First-principles data

Calculations on H_i in low-density a-InGaZnO$_{4}$ (ρ = 4.75 g/cm³) (number of atoms: 168, sample index: 3) with r2SCAN (remark: a learned potential made the glass; not checked against measurements) yield an average relative energy across all O sites, with the most stable configuration found as zero, charge +1 of 0.98 eV and a σ$_{E}$ over all O sites, q = +1 of 0.41 eV. With r2SCAN, we obtain for N on O's site next to N on O's site in β-Ga2O3 (space group C2/m) (in its lowest form at each charge) (remark: the pair may not be bound; not checked against measurements) a minimum principal component of the elastic dipole tensor, charge state -2, Fermi level at the valence band maximum (positive for expansion) of 7.6 eV, a middle eigenvalue of the elastic dipole tensor, charge state -2, E$_{F}$ at the valence band maximum (positive for lattice expansion) of 8.4 eV and a largest principal value of the elastic dipole tensor in charge state -2 with the Fermi level at the VBM (positive for lattice expansion) of 10.7 eV.